Calculated properties

## Cd2La [P6/mmm, no. 191]
r²SCAN results
V/N: 27 Å^3/atom

## Ag2HfO5Rh [P21, no. 4]
r²SCAN results
E_f: -1.6 eV atom⁻¹

## Ba2ZnAs2 [Ibam]
the RPA on formation and cohesion (on r2SCAN's orbitals) results
remark: from grey As
RPA-calculated E_form: -1.13 eV atom⁻¹

## GeIrO4 [P-421m]
r²SCAN results
mass density: 9.12 g/cm3
energy above the lowest-energy combination of other phases: 7 meV atom⁻¹
E_coh per atom: 5.10 eV atom⁻¹
total DOS at the Fermi energy: 0.22 per eV per atom

## As3CoCuMgZn2 [P1, no. 1]
r2SCAN+rVV10 results
remark: the magnetic order is undecided
maximum on-site magnetic moment: 0.57 μB
magnetization: 0.01 T
magnitude of the spin polarisation of the Fermi-level density of states: 7 %
energy of the lowest non-ferromagnetic order relative to the ferromagnetic state: 0.0 meV per magnetic atom

## Cu9Ge [R-3, no. 148]
r²SCAN results
V/N: 12 Å^3/atom

## BaO5Ru2 [P-1, no. 2]
r²SCAN results
theoretical electronic band gap: 0.4 eV

## GdIn3O6 [P21/c, no. 14]
r²SCAN results
V/N: 13 Å^3/atom

## Sc2Sn [P-62m, no. 189]
the RPA on formation and cohesion (on r2SCAN's orbitals) results
atomisation energy per atom within the random phase approximation (RPA): 4.25 eV atom⁻¹

## Hf2O5Ti [Cmcm, no. 63], no spin
r2SCAN+U results
mass density: 7.46 g/cm3

## Ga5NiSiSr2 [Cmcm, no. 63]
r²SCAN results
mass density: 5.59 g/cm3
energy above the lowest-energy combination of other phases: 71 meV atom⁻¹
E_coh per atom: 3.48 eV atom⁻¹
total DOS at the Fermi energy: 0.41 per eV per atom

## BSc3Se6 [P-1, no. 2]
r2SCAN+rVV10 results
V/N: 23 Å^3/atom

## C2Mn3MoSi2 [P3m1, no. 156]
r²SCAN results
V/N: 11 Å^3/atom

## F31Fe9 [P1, no. 1]
HSE06 results
theoretical electronic band gap: 5.2 eV

## N5Ta2V [Pm, no. 6]
r²SCAN results
maximum on-site magnetic moment: 1.28 μB
magnetization: 0.00 T
magnitude of the spin polarisation of the Fermi-level density of states: 0.00 %

## Mn2RuSn [Pmmn, no. 59]
r²SCAN results
mass density: 8.74 g/cm3
energy above the lowest-energy combination of other phases: 126 meV atom⁻¹
E_coh per atom: 4.07 eV atom⁻¹
total DOS at the Fermi energy: 0.70 per eV per atom